Calculated properties

r2SCAN meta-GGA gives monoclinic C38H22 (P2_1/c, No. 14) (at a pressure of 2 GPa) (remark: doubtful) a m_e* of 2.68 m_0.
GGA-PBEsol gives alpha-cristobalite SiO2 ([001]–[100] shear strain: +4.5%) a m_e* of 0.55 m_0. As measured, SiO2 (amorphous) has an electron mass of 0.5 m_e (film, tunnelling effective mass, thermally grown thin oxide, Fowler-Nordheim tunnelling).
vdW-DF-cx gives monoclinic Sn3Si2GeN8 (Cm, No. 8) (at a pressure of 10 GPa) a m_e* of 0.30 m_0.
GGA-PBEsol gives tetragonal PbIn2Te4 (I422, No. 97) (cell parameters taken from BaIn2Te4) a m_e* of 0.16 m_0.
MVS predicts that trigonal GaBN2 (P3m1, No. 156) (+2% biaxial (0001) strain at constant perpendicular cell length) has a m_e* of 0.33 m_0.
r2SCAN meta-GGA gives cubic TiMnRhGe (F-43m, No. 216) a m_e* of 3.03 m_0.
r2SCAN meta-GGA predicts that triclinic AlTaO4 (P1, No. 1) (remark: doubtful) has a m_e* of 2.00 m_0.
rVV10 predicts that monoclinic benzene (C6H6) (P21/c) (-1.5% biaxial strain in the (001) plane) has a m_e* of 1.42 m_0.
GGA-PBEsol gives trigonal Mg3SSe2 (P3m1, No. 156) a m_e* of 0.21 m_0.
rMS-RPBEl gives Rb2SBr4 (I4/mmm) a m_e* of 1.09 m_0.
HLE16 predicts that orthorhombic In2B2N3As (Imm2, No. 44) (remark: doubtful: the gap is so narrow that the bands may be inverted) has a m_e* of 0.16 m_0.
GGA-PBEsol predicts that AlPS2Se2 (P1) has a m_e* of 0.64 m_0.
GGA-PBEsol predicts that ScAl3BN5 (Cm) has a m_e* of 0.56 m_0.
r2SCAN+D3(BJ) predicts that C5H4N2O3S2 (P-1) has a m_e* of 2.32 m_0.
GGA-PBEsol predicts that trigonal CdSnBr6 (P3, No. 143) has a m_e* of 0.36 m_0.
SG4 gives wolframite-type GaTaO4 a m_e* of 0.90 m_0.